Simulation summary

Calculations on the recoil ejection of N from the surface of clean AlN(101̄0) (11.28 eV primary knock-on atom N in the topmost position, 3 N–Al bonds to the slab, directed along the normal toward vacuum, 0.93 nm² cell, 0 K, one simulation) with r2SCAN molecular dynamics yield a net upward shift of the nitrogen atom 4.4 fs into the trajectory of 0.54 Å, a net upward shift of the nitrogen atom 9.35 fs into the trajectory of 1.07 Å, a net upward shift of the nitrogen atom 14.42 fs into the trajectory of 1.51 Å, a net upward shift of the nitrogen atom 21.83 fs into the trajectory of 2.03 Å, a net upward shift of the nitrogen atom 30.13 fs into the trajectory of 2.54 Å and a net upward shift of the nitrogen atom 39.3 fs into the trajectory of 3.03 Å.
With r2SCAN molecular dynamics, we obtain for the recoil ejection of N from the surface of rearranged form of bare β-Si3N4(0001) (single recoil event of 11.79 eV, N knocked outward at 0° to the surface normal, starting 0.46 Å below the highest atom, 3 N-Si bonds to the substrate, 1.50 nm² supercell at 0 K) a net upward shift of the nitrogen atom 67.49 fs into the trajectory of 3.54 Å.